Simulation summary

TcOs₃ (P6₃/mmc)
functional: DFT-LDA
absorption length at 30.4 nm (TDDFT): 17.1 nm
absorption length at 58.4 nm (TDDFT): 3.6 nm
TDDFT reflectance at 30.4 nm: 1.07 %
TDDFT reflectance at 58.4 nm: 42.3 %

Al₃BS₆ (P1)
functional: DFT-LDA
absorption length at 30.4 nm (TDDFT): 285.6 nm
absorption length at 58.4 nm (TDDFT): 19.9 nm
TDDFT reflectance at 30.4 nm: 0.26 %
TDDFT reflectance at 58.4 nm: 10.3 %
ratio of the absorption depth at 30.4 nm to that at 58.4 nm: 14.4

schiavinatoite (NbBO₄)
functional: r2SCAN meta-GGA
absorption length at 30.4 nm (TDDFT): 9.9 nm
absorption length at 58.4 nm (TDDFT): 6.1 nm
TDDFT reflectance at 30.4 nm: 1.61 %
TDDFT reflectance at 58.4 nm: 12.3 %

Li₃PS₄ (I-42m)
functional: DFT-LDA
absorption length at 30.4 nm (TDDFT): 422.6 nm
absorption length at 58.4 nm (TDDFT): 23.0 nm
TDDFT reflectance at 30.4 nm: 0.15 %
TDDFT reflectance at 58.4 nm: 7.1 %
ratio of the absorption depth at 30.4 nm to that at 58.4 nm: 18.4

Mo₂ReAlSi₅ (I4mm)
functional: DFT-LDA
absorption length at 30.4 nm (TDDFT): 23.7 nm
absorption length at 58.4 nm (TDDFT): 15.3 nm
TDDFT reflectance at 30.4 nm: 0.43 %
TDDFT reflectance at 58.4 nm: 36.4 %

NbRuPt₄Si (P4/mmm)
functional: DFT-LDA
absorption length at 30.4 nm (TDDFT): 9.9 nm
absorption length at 58.4 nm (TDDFT): 5.5 nm
TDDFT reflectance at 30.4 nm: 2.68 %
TDDFT reflectance at 58.4 nm: 22.1 %

Li₂Se (P4₂/mnm)
functional: DFT-LDA
absorption length at 30.4 nm (TDDFT): 674.6 nm
absorption length at 58.4 nm (TDDFT): 44.2 nm
TDDFT reflectance at 30.4 nm: 0.04 %
TDDFT reflectance at 58.4 nm: 2.0 %
ratio of the absorption depth at 30.4 nm to that at 58.4 nm: 15.3

UN₂ (Fm-3m)
functional: DFT-LDA
absorption length at 30.4 nm (TDDFT): 13.2 nm
absorption length at 58.4 nm (TDDFT): 6.3 nm
TDDFT reflectance at 30.4 nm: 4.01 %
TDDFT reflectance at 58.4 nm: 14.3 %

Li₂SeCl₆ (P1)
functional: DFT-LDA
absorption length at 30.4 nm (TDDFT): 333.8 nm
absorption length at 58.4 nm (TDDFT): 10.9 nm
TDDFT reflectance at 30.4 nm: 0.30 %
TDDFT reflectance at 58.4 nm: 9.9 %
ratio of the absorption depth at 30.4 nm to that at 58.4 nm: 30.7

RhIr (C2/m)
functional: r2SCAN meta-GGA
absorption length at 30.4 nm (TDDFT): 12.5 nm
absorption length at 58.4 nm (TDDFT): 3.5 nm
TDDFT reflectance at 30.4 nm: 2.57 %
TDDFT reflectance at 58.4 nm: 30.9 %

Pt₂B (Pnnm)
functional: DFT-LDA
absorption length at 30.4 nm (TDDFT): 10.5 nm
absorption length at 58.4 nm (TDDFT): 5.6 nm
TDDFT reflectance at 30.4 nm: 2.73 %
TDDFT reflectance at 58.4 nm: 20.6 %

Rh₄H₃ (Fd-3m)
functional: r2SCAN meta-GGA
absorption length at 30.4 nm (TDDFT): 12.7 nm
absorption length at 58.4 nm (TDDFT): 5.3 nm
TDDFT reflectance at 30.4 nm: 1.63 %
TDDFT reflectance at 58.4 nm: 16.6 %

Ba₂MgCl₆ (Fm-3m)
functional: DFT-LDA
absorption length at 30.4 nm (TDDFT): 96.1 nm
absorption length at 58.4 nm (TDDFT): 7.1 nm
TDDFT reflectance at 30.4 nm: 0.56 %
TDDFT reflectance at 58.4 nm: 17.7 %
ratio of the absorption depth at 30.4 nm to that at 58.4 nm: 13.5

WC-type MoN
functional: DFT-LDA
absorption length at 30.4 nm (TDDFT): 6.9 nm
absorption length at 58.4 nm (TDDFT): 5.0 nm
TDDFT reflectance at 30.4 nm: 2.91 %
TDDFT reflectance at 58.4 nm: 25.5 %

gamma-MoC
functional: DFT-LDA
absorption length at 30.4 nm (TDDFT): 8.6 nm
absorption length at 58.4 nm (TDDFT): 5.1 nm
TDDFT reflectance at 30.4 nm: 2.01 %
TDDFT reflectance at 58.4 nm: 33.3 %

VBe₄C₃ (R-3m)
functional: DFT-LDA
absorption length at 30.4 nm (TDDFT): 30.7 nm
absorption length at 58.4 nm (TDDFT): 8.3 nm
TDDFT reflectance at 30.4 nm: 0.60 %
TDDFT reflectance at 58.4 nm: 29.8 %